{"compound": "diamond cubic Si", "space_group": "Fd-3m", "system": "Zn on Si's site next to interstitial Cu, charge +1, spin 1, about C3v symmetry, nucleus: Si with 3 Si at 2.35 Å, 1 Zn at 2.55 Å and 1 Cu at 2.58 Å, with the most spin, mean of 3 alike", "method": "HSE06", "remark": "the ground state is unsure; probably depends on the cell's size; the isotropic part lacks core polarization", "isotropic ²⁹Si hyperfine coupling a [MHz]": -29.4, "axial ²⁹Si hyperfine coupling b (A∥ = a + 2b) [MHz]": -13.7}
{"compound": "Langmuir–Hinshelwood reaction between Al(N(CH3)2)2* and TiI4* giving Al(N(CH3)2)2I* and TiI3* on an Al-terminated γ-TiAl(110) slab", "method": "rev-vdW-DF2", "remark": "this method puts whole depositions too far uphill; an adsorbed state has a lower form, perhaps behind a barrier", "reaction energy (each species adsorbed separately) [eV]": -1.62}
{"compound": "aqueous conversion of [Ru(C4H4O5)(H2O)4]⁺ (octahedral, doublet, ligand bound by 1 alcohol O and 1 carboxyl O, protonated at carboxyl O) to [Ru(C4H5O5)(OH)(H2O)4]⁺ (octahedral, doublet, ligand bound by 1 carboxyl O, protonated at alcohol O and carboxyl O)", "system": "balanced by liquid water; ligand, in any protonation state: L-malate", "method": "ωB97M-V/SMD//B3LYP-D4 with no outer waters", "remark": "not checked against measurements", "standard Gibbs energy change at 25 °C [kJ/mol]": 22.8}
{"compound": "Cu", "space_group": "No. 225", "system": "Mn_Cu defect", "method": "RPBE", "local magnetic moment of the Mn defect atom along the cell's [μB]": 3.74}